Calculated properties

We ran MACE-MPA-0 (machine-learned potential) on rhombohedral BiSSc₂(112̄0) surface in R3̄m (5.7 Å film) and found that its γ_surf is 0.76 J m⁻². We ran HISS on the (100) surface of Sr2Pd4P3 in I-4m2 (4.2 Å film) (remark: doubtful: it includes the strain energy of another functional's geometry) and found that its γ_surf is 1.15 J m⁻². We ran SevenNet-l3i5 (machine-learned potential) on the (101) surface of CuHfP2 in P4/nmm (9.9 Å film) and found that its γ_surf is 1.22 J m⁻². We ran PET-OMat-S (machine-learned potential) on the (110) surface of LaYNiCu in F-43m (7.3 Å film) and found that its γ_surf is 0.80 J m⁻². We ran DFT-PBEsol on orthorhombic ordered In₀.₅Ga₀.₅Sb(110) surface in Pmc2₁ (7.7 Å film) and found that its γ_surf is 0.41 J m⁻². We ran r2SCAN+D3(BJ)-ATM on orthorhombic Cu₂S₃Si(010) surface in Fdd2 (11.0 Å film) (remark: doubtful: it includes the strain energy of another functional's geometry) and found that its γ_surf is 0.62 J m⁻². We ran r2SCAN+SOC on monoclinic C₆Ti₅Zr(010) surface in C2/m (9.3 Å film) (remark: doubtful: it includes the strain energy of another functional's geometry) and found that its γ_surf is 3.81 J m⁻². We ran DFT-PBEsol on tetragonal BiPt₂Y₂(100) surface in P4/mbm (7.9 Å film) and found that its γ_surf is 1.31 J m⁻². When orthorhombic MoNb₃Ru(010) surface in Cmcm (16.1 Å film) is calculated with PET-OMat-S (machine-learned potential), the γ_surf is 2.73 J m⁻². When cubic PuRh₃(111) surface in Pm3̄m (6.8 Å film) is calculated with SOGGA (remark: doubtful: it includes the strain energy of another functional's geometry), the γ_surf is 2.30 J m⁻². When tetragonal AcN₄VZn₂(100) surface in I4̄2m (13.4 Å film) is calculated with r2SCAN+SOC (remark: doubtful: it includes the strain energy of another functional's geometry), the γ_surf is 1.40 J m⁻². When the (010) surface of BaIn2Ga in Amm2 (12.6 Å film) is calculated with DFT-HSE06 (remark: doubtful: it includes the strain energy of another functional's geometry), the γ_surf is 0.43 J m⁻². We ran DFT-r2SCAN on tetragonal Al₅PtRh₄(110) surface in P4/mmm (4.2 Å film) and found that its γ_surf is 1.98 J m⁻². When orthorhombic GeRhSc(010) surface in Pnma (4.1 Å film) is calculated with DFT-PBEsol, the γ_surf is 1.82 J m⁻². When monoclinic AgAs₃Ge₂(010) surface in Cc (6.1 Å film) is calculated with DFT-r2SCAN, the γ_surf is 0.61 J m⁻². When the (001) surface of MoAl in Fd-3m (4.6 Å film) is calculated with DFT-HSE06 (remark: doubtful: it includes the strain energy of another functional's geometry), the γ_surf is 2.65 J m⁻². When orthorhombic CaIn₂Ir(001) surface in Cmcm (8.0 Å film) is calculated with DFT-r2SCAN, the γ_surf is 1.02 J m⁻². We ran WC on orthorhombic PbS₂Sn(100) surface in Pmmn (8.2 Å film) (remark: doubtful: it includes the strain energy of another functional's geometry) and found that its γ_surf is 0.28 J m⁻². When monoclinic C₆NbSc₃Ta₂(010) surface in C2/m (4.8 Å film) is calculated with DFT-HSE06 (remark: doubtful: it includes the strain energy of another functional's geometry), the γ_surf is 3.69 J m⁻². When trigonal Ge₇Ta₁₀(101̄0) surface in P3̄1m (13.4 Å film) is calculated with optB88-vdW (remark: doubtful: it includes the strain energy of another functional's geometry), the γ_surf is 1.83 J m⁻². When tetragonal BiLa₂N(100) surface in P4/nmm (4.8 Å film) is calculated with PET-OMat-S (machine-learned potential), the γ_surf is 0.57 J m⁻². We ran HISS on monoclinic F₄O₂Rb₂Te(110) surface in C2/m (15.6 Å film) (remark: doubtful: it includes the strain energy of another functional's geometry) and found that its γ_surf is 0.16 J m⁻². We ran SCAN+rVV10 on monoclinic AuBiCaSe₃(001) surface in P2₁/m (9.5 Å film) (remark: doubtful: it includes the strain energy of another functional's geometry) and found that its γ_surf is 0.37 J m⁻². When monoclinic Ba₂O₇Ta₂(110) surface in C2/m (12.4 Å film) is calculated with DFT (LDA) (remark: doubtful: it includes the strain energy of another functional's geometry), the γ_surf is 0.56 J m⁻².